DFT results

Mn2IrO6 in P-421m was studied in r²SCAN+U (remark: the magnetic order is undecided), where its largest atomic moment equals 2.58 μB, its magnetisation equals 0.01 T, its size of the spin polarisation at Fermi level equals 1 % and its lead of parallel spins over the best other order equals -14 meV per magnetic atom.
Within r²SCAN, Tl2Sn2TaO5 in Pc is found to have a net moment of 0.00 μB per atom.